Simulation summary

Calculations on SrCaZnP2 in Cmc2_1, No. 36 (-1% (001) biaxial strain) with DFT (PBEsol) yield an atomic volume of 22.4 Å³/atom. With DFT (PBEsol), we obtain for ErCoAlGa in Cmc2_1, No. 36 an atomic volume of 16.6 Å³/atom. Calculations on CsGeBi in P6_3mc, No. 186 with PET-OMat-S (machine-learned potential) yield an atomic volume of 40.5 Å³/atom. With r2SCAN meta-GGA, we obtain for SrPtGa2Si in I4mm, No. 107 (at p = 10 GPa) an atomic volume of 18.0 Å³/atom. Calculations on Ta2MnIn in P4/mmm, No. 123 with vdW-DF2 yield an atomic volume of 18.4 Å³/atom. Calculations on BaSrMnVO6 in F-43m with DFT (PBEsol) yield an atomic volume of 11.3 Å³/atom. With MACE-MPA-0 (machine-learned potential), we obtain for Y6As2Sb3Bi in C2/m, No. 12 an atomic volume of 28.6 Å³/atom. With DFT (PBEsol), we obtain for BaPbSn2O6 in Amm2 an atomic volume of 13.9 Å³/atom. Calculations on In2Ga2BAs5 in Cm, No. 8 with MACE-MPA-0 (machine-learned potential) yield an atomic volume of 23.9 Å³/atom. Calculations on CsTaF6 in R-3 with HSE06 hybrid DFT (remark: doubtful: it relaxed to a cell whose proportions differ from the given one's by over 8%) yield an atomic volume of 29.4 Å³/atom. Calculations on CrFe4Rh in F-43m, No. 216 with DFT (PBEsol) (remark: doubtful) yield an atomic volume of 11.5 Å³/atom. With DFT-LDA, we obtain for Sc4InSeS2 in P2/m, No. 10 an atomic volume of 18.7 Å³/atom.